Calculated properties

Within ωB97X-D3(BJ), the pre-reaction complex of the gas-phase ligand exchange WO(CH₃)₃F + Al(CH₃)₃ → WO(CH₃)₄ + Al(CH₃)₂F (singlet) is found to have a r_Al–F (bond formed during the reaction) of 1.92 Å and a MBO of the Al–F bond that forms in the reaction of 0.37. the pre-reaction complex of the gas-phase ligand exchange Mo(CH₃)F₅ + Al(CH₃)₃ → Mo(CH₃)₂F₄ + Al(CH₃)₂F (singlet) was studied in ωB97X-D3(BJ), where its r_Al–F (bond formed during the reaction) equals 2.00 Å and its MBO of the Al–F bond that forms in the reaction equals 0.27.